Computed values

BiGa₂Pd₉ (No. 123)
functional: r²SCAN
first-neighbor distance r(Pd–Ga): 2.71 Å
first-neighbor distance r(Pd–Pd): 2.73 Å
first-neighbor distance r(Pd–Bi): 2.82 Å

CuF₆LiRu (No. 7)
functional: r2SCAN shifted to the HSE06 gap
theoretical blueshift of the absorption onset from the bandgap: 0.00 eV
E_onset (direct absorption, α = 10/μm): 2.22 eV
α_dir(589 nm): 0.00 per μm
ideal PCE at 0.5 μm absorber thickness (direct transitions only): 18.9 %

Cs2KBiF6 (Fm-3m)
functional: r²SCAN
electric field gradient V_zz at Cs: 0.00 ×10²¹ V/m²
electric field gradient V_zz at K: 0.00 ×10²¹ V/m²
electric field gradient V_zz at Bi: 0.00 ×10²¹ V/m²
electric field gradient V_zz at F: 3.35 ×10²¹ V/m²
EFG asymmetry parameter η at the F site: 0.00

AlLa₃MgS₇ (No. 173)
functional: r²SCAN
electron effective mass m_n* (density of states): 1.6 m₀
conduction band effective density of states N_c at 300 K: 5.2e+19 cm⁻³
energy distance from the lowest conduction band to the next: 0.22 eV
hole eff. mass: 1.3 m₀
valence band DOS mass: 1.9 m₀
N_V (300 K): 6.4e+19 cm⁻³